DFT results

hydroxylated α-Al2O3(0001) slab carrying 15.3 bridging OH groups per square nanometer of surface, surface O atom (bonded to 2 Al, and to Hf of the adsorbate; accepting an H bond from O; level with the adsorbate-free surface's top heavy atom) beside the adsorbed product of the step O-HfCl3* + H2O → O-HfCl2(OH)* + HCl (earlier: HfCl4 binds at O-H and loses Cl as HCl), coverage 0.73 per nm² by r²SCAN on r²SCAN+rVV10 geometries (remark: the product may have lower forms) -> Q_Bader of O (ground state) -1.47 e, q_Bader(O) with the core hole (hole charge included) -0.86 e
melt-quenched amorphous InGaZnO4 (quench rate 3 K/ps), O atom (neighbours Ga at 1.81 Å (which has 3 O), Zn at 1.96 Å (4 O), In at 2.19 Å (6 O); 3.05 Å from the defect) at an O vacancy (charge +1; the missing O was bonded to 2 Ga and 1 Zn; nearest metals Ga at 1.8 Å, Zn at 2.0 Å, Ga at 2.6 Å, Ga at 3.0 Å and Zn at 3.5 Å) by r²SCAN (remark: a learned potential made the glass; this form is never the stable one in HSE06) -> s-orbital spin population in the atom's PAW sphere 0.006 electrons, p-orbital spin population in the atom's PAW sphere 0.067 electrons
gas-phase dissociative ionization e⁻ + AlH2(NMe2) → AlH(NMe2) + H⁺ + 2 e⁻ by B2GP-PLYP-D3(BJ)//ωB97X-D3(BJ) (remark: not checked against measurements) -> thermodynamic threshold energy at 0 K 17.15 eV
freestanding (001)-oriented tetragonal HfO2 (P42/nmc) thin film with a thickness of 4 cation layers, indexed on a 3.6 × 3.6 × 5.2 Å cell, with 2 × (O replaced by 2 F) on each face per 25 Å² cell by HSE06 on r²SCAN+rVV10 geometries (remark: not checked against measurements; the film left that phase as it relaxed, and what it became depends on the search) -> surface excess energy per unit area, averaged over the top and bottom surfaces and referenced to the crystal and free HF and H2O at 0 K -1.258 J/m^2, total energy referenced to the monoclinic (P21/c) bulk crystal and isolated HF and H2O at T = 0 K -344.3 meV per cation, E_sub per substitution of 2 F for one O on the pristine slab, using HF and producing H2O (negative when energetically favoured) -2.044 eV, magnitude of the vacuum-level step across the film 0.01 eV
vacancy-compensated Ba-doped Pca2₁ Hf0.5Zr0.5O2, Ba on 6.25% of cation sites and vacancies on 3.12% of O sites, (001) film at -2% biaxial strain, one quasi-random Hf15Zr15Ba2O62 cell by r²SCAN+rVV10 -> effective coordination number of Ba 6.7, average first-shell bond length of Ba 2.591 Å, effective coordination number of Hf 6.6, average first-shell bond length of Hf 2.112 Å, effective coordination number of Zr 6.5, average first-shell bond length of Zr 2.125 Å
Si2CN4 (space group Aea2), B on Si's site by r²SCAN with HSE06 band edges (remark: a further charge may be stable; this method missed its lab check) -> highest stable charge q 0.00 e, lowest stable charge state q -1 e
clean Ru(0001), reaction HfCp(NMe2)3 → C11H22HfN3* + H* (by C-H scission; HfCp(NMe2)3 = (cyclopentadienyl)tris(dimethylamido)hafnium) at a full inhibitor layer of CF3COOH (bound by CF3COOH → C2O2F3* + ½ H2; 6.3 per nm²), 1.57 nm² cell, gas at 10 Pa by transition-state theory on rev-vdW-DF2//r²SCAN+rVV10 (remark: not checked against measurements; from a constrained structure, not a true saddle; the inhibitors move aside, over an unknown barrier; with estimated vibrations) -> log10 γ (γ = reaction probability per collision) at 250 °C -56.8
a-In-Zn-O (cation ratio In:Zn = 1:2), O atom (bonded to 1 In and 2 Zn; 2.59 Å from the defect) at interstitial H (charge -1; as H on metal; nearest metals Zn at 1.7 Å, Zn at 1.8 Å, In at 2.1 Å, Zn at 3.1 Å and Zn at 3.7 Å) by LAK on r²SCAN geometries (remark: such values missed their lab check; a learned potential made the glass; usually not the lowest form at this charge; the sign means little, as η is near 1) -> C_Q(¹⁷O) -4.26 MHz
densified amorphous SiO2, one NO molecule by r²SCAN+rVV10 (remark: not checked against measurements; the glass is a bond-switching model; the search can miss sites where the gas takes an electron or reacts) -> median over 5 cells of the minimum solution energy (relative to the free gas, negative if bound) -0.19 eV, ΔE_sol with ZPE (most stable site, relative to the free gas, < 0 if bound, median of 5 cells) -0.15 eV
WCl2(ads) → WCl(ads) + Cl(ads) on Si-terminated tetragonal WSi2(112) by RPBE//rev-vdW-DF2 (remark: the top lies below the separated reactants or products) -> barrier height from the adsorbed reactant to the transition state -0.03 eV
gaseous SnCl2I⁺, singlet, cation of: dichloroiodotin by ωB97X-D3(BJ) -> Hirshfeld partial charge on tin 0.74 e, Hirshfeld net atomic charge on each chlorine 0.01 e, Hirshfeld partial charge on iodine 0.24 e
gas-phase dissociative ionization e⁻ + EtPO3H2 → CH3CHP(O)(OH)2 + H⁺ + 2 e⁻, parent molecule: ethylphosphonic acid by r²SCAN-D4//ωB97X-D3(BJ) (remark: not checked against measurements) -> thermodynamic threshold energy at 0 K 17.57 eV
Si-I, substitutional titanium dopant, charge -1, spin 1/2, about D2d symmetry, nucleus: Ti with 4 Si at 2.50 Å, part of the defect and with the most spin by DD-PBE0 on HSE06 geometries (remark: sensitive to the k-mesh) -> N↑ − N↓ in the atom's Voronoi cell 0.636 electrons
model native oxide of Cu: Cu2O(100), bridging OH coverage 5.6 per nm², MoCl5 adsorbed on a full inhibitor layer of (dimethylamino)trimethylsilane (bound by SiMe3(NMe2) + H* → SiC3H9* + C2H7N; 2.8 per nm²), less one molecule per cell,, 1.43 nm² cell by transition-state theory on optB88-vdW//r²SCAN+rVV10 (remark: not checked against measurements; with estimated vibrations) -> Ea(molecular desorption, 400 °C) in the Arrhenius rate law 1.81 eV, log10(k_des/s⁻¹) for molecular desorption at 250 °C -0.8, log10(k_des/s⁻¹) for molecular desorption at 400 °C 3.1, log10(k_des/s⁻¹) for molecular desorption at 550 °C 5.5
gaseous Pt(Me-amd)2, Me-amd: N,N'-dimethylacetamidinato by PBE0-D3(BJ) -> permanent dipole moment 0.00 D, HOMO energy level -4.63 eV, theoretical HOMO-LUMO energy gap 4.43 eV, zero-point vibrational energy 690.4 kJ/mol, standard absolute molar entropy, 298 K 571 J/(mol K), strongest infrared absorption peak, harmonic wavenumber 1628 1/cm
H-covered Ge(111) surface, band of the Ge-H stretch of GeH bonded to three Ge (one mode per cell) at the reacting site before the step GeH3(g) + H* → GeH4(g) (at a surface Ge atom), 1.2 nm² cell by r²SCAN+rVV10 -> average bond length for the stretching mode 1.545 Å, Cartesian spring constant between the bonded atoms along the internuclear axis 14.6 eV/Å²
TiAlN2 (space group I41/amd), Pt on N's site, an ordered alloy by optB86b-vdW on r²SCAN geometries (remark: not checked against measurements) -> solution energy of Pt relative to bulk Pt and N2 8.11 eV
N_O defect in a-Ga-Zn-O (Ga/Zn = 1/5), at an O site originally bonded to Ga at 1.82 Å, Ga at 1.84 Å, Zn at 1.98 Å by HSE (remark: a learned potential made the glass; not checked against measurements, and a related check on crystals missed; one site in one model) -> incorporation energy of ½N2 into the O vacancy (initial charge 0, final charge -1, Fermi energy at the CBM, negative if exothermic) -0.41 eV, incorporation energy of ½N2 into the O vacancy (initial charge +2, final charge -1, Fermi energy at the CBM, negative if exothermic) -0.69 eV
reaction Mo(CH2CHCH)Cp(CO)2* → MoCp(CO)2* + CH2CHCH* on Mo(110) by optB88-vdW//rev-vdW-DF2 (remark: this method puts whole depositions too far uphill) -> energy change of the surface reaction, each species adsorbed on its own -0.56 eV
Ga–Pt pair (neutral atoms, isolated), lowest electronic state found, the interaction energy over the bare nuclei's repulsion by scalar-relativistic r²SCAN (remark: not checked against measurements) -> screening function of the repulsive pair potential at 0.8 Å 0.0112, screening function of the repulsive pair potential at 0.9 Å 0.00766
Cl-covered Si0.5Ge0.5(100)-(2×1) in which both atoms of every dimer carry one Cl each, reaction Cl* + SiH2Cl2 → H* + SiHCl3, 1.22 nm² cell by optB88-vdW//r²SCAN+rVV10 (remark: not checked against measurements; one random arrangement of the alloy) -> final-state energy with products adsorbed, relative to reactants at infinite separation -0.62 eV, overall energy change of reaction from isolated reactants to isolated products -0.20 eV, reaction energy for desorption of the gaseous product 0.43 eV
amorphous In-Zn oxide (In:Zn = 1:1), O atom (bonded to 3 In and 1 Zn; 3.74 Å from the defect) at an O vacancy holding one H (charge +1; as H on metal; the missing O was bonded to 1 In and 3 Zn; nearest metals Zn at 1.9 Å, In at 1.9 Å, Zn at 2.1 Å, Zn at 2.6 Å and Zn at 3.3 Å) by r²SCAN (remark: such values missed their lab check; a learned potential made the glass) -> C_Q(¹⁷O) -2.97 MHz, quadrupole asymmetry parameter η 0.47
NiSi (space group Pnma), silver at the silicon position by GGA-PBEsol (remark: not checked against measurements) -> formation energy relative to the most stable Ag site in the extreme Ni-rich limit, where a native defect has zero formation energy 0.00 eV, formation energy relative to the most stable Ag site in the extreme Si-rich limit, where a native defect has zero formation energy 2.20 eV, relative formation energy of Ag (most stable site = 0) at chemical potentials midway between the two limits 0.14 eV
LiBi (space group P4/mmm) by r²SCAN + spin-orbit coupling (remark: not checked against measurements) -> G/A (ballistic) across (001) 0.339 ×10¹⁵ S/m², G/A (ballistic) across (100) 0.603 ×10¹⁵ S/m², G/A (ballistic) across (110) 0.690 ×10¹⁵ S/m², G/A (ballistic) across (101) 0.557 ×10¹⁵ S/m², G/A (ballistic) across (111) 0.658 ×10¹⁵ S/m², ballistic conductance per area, mean over all planes 0.590 ×10¹⁵ S/m²